Ir2Mo (P21/m, #11) by r²SCAN → Debye average elastic wave velocity (vm) 3.72 km/s, maximum sound velocity over all directions 6.16 km/s, minimum acoustic velocity v_min over all propagation directions 3.19 km/s, polycrystalline specific acoustic impedance ρv_L 107.5 MRayl, Cahill minimum thermal conductivity κ_min at 300 K 1.02 W m-1 K-1
Hf2N2Po (P42/nmc, #137) by r²SCAN → Debye average elastic wave velocity (vm) 2.26 km/s, maximum sound velocity over all directions 5.21 km/s, minimum acoustic velocity v_min over all propagation directions 1.43 km/s, polycrystalline specific acoustic impedance ρv_L 42.2 MRayl, Cahill minimum thermal conductivity κ_min at 300 K 0.61 W m-1 K-1
SnHfBa3Se4S3 (P63, #173) by r2SCAN+rVV10 → Debye average elastic wave velocity (vm) 1.95 km/s, maximum sound velocity over all directions 3.41 km/s, minimum acoustic velocity v_min over all propagation directions 1.65 km/s, polycrystalline specific acoustic impedance ρv_L 16.0 MRayl, Cahill minimum thermal conductivity κ_min at 300 K 0.37 W m-1 K-1
TcMo3V4 (I4/mmm, #139) by r²SCAN (remark: metallic, and in good metals electrons carry most of the heat) → Debye average elastic wave velocity (vm) 3.55 km/s, maximum sound velocity over all directions 7.10 km/s, minimum acoustic velocity v_min over all propagation directions 2.72 km/s, polycrystalline specific acoustic impedance ρv_L 56.3 MRayl, Cahill minimum thermal conductivity κ_min at 300 K 1.04 W m-1 K-1